Calculated properties

r²SCAN0 predicts that Ga2PSb (space group P-4m2) (same cell size and shape as Ga2PAs) has a calculated band gap of 1.83 eV.
HSE06@PBE predicts that BInN2 (space group P3m1) has a calculated band gap of 1.91 eV.
PBEsol predicts that beta-caesium lead iodide (under biaxial strain of -3% in the (001) plane) has a calculated band gap of 1.07 eV.
PBEsol predicts that PbSe3Te2Zn4 (space group R3m) has a calculated band gap of 0.00 eV.
PBE predicts that BiSe2 (space group Pa-3) has a calculated band gap of 0.00 eV.
PBEsol predicts that As4MoNb (space group Cm) (uniaxially strained by +1.2% along [010]) has a calculated band gap of 0.00 eV.
PBE predicts that Fe2IrPd (space group P4/mmm) (under biaxial strain of -1.6% in the (001) plane) has a calculated band gap of 0.00 eV.
LAK predicts that CoNiSi4 (space group R-3m) (at 1.5 GPa) has a calculated band gap of 0.00 eV.
HSE06@PBE predicts that Mo2S7SeW2 (space group Pm) has a calculated band gap of 1.34 eV.
PBE predicts that Se2TaTe2Zr (space group P-6m2) has a calculated band gap of 0.00 eV.
r2SCAN gives HfN2Ti (space group P-6m2) a calculated band gap of 0.00 eV.
LDA gives Hf3N7Ti4 (space group Immm) a calculated band gap of 0.00 eV.
PBEsol predicts that Pb8S3Se5 (space group Pm) (under biaxial strain of +1.6% in the (001) plane) has a calculated band gap of 0.36 eV.
HSE06@PBE predicts that Al4AsP3 (space group Pm) has a calculated band gap of 2.47 eV.
PBEsol gives GeSi (space group P3m1) (uniaxially strained by +1% along [0001]) a calculated band gap of 0.33 eV. In the lab, Si0.5Ge0.5 (alloy, amorphous) shows an optical gap of 1.43 eV (film, hydrogenated a-Si,Ge:H, about 50 at.% Ge, magnetron sputtered, Tauc plot).
PBEsol gives rock-salt sodium iodide a calculated band gap of 3.61 eV. Experimentally, it has a band gap of 5.9 eV (rock salt, mostly low-temperature values).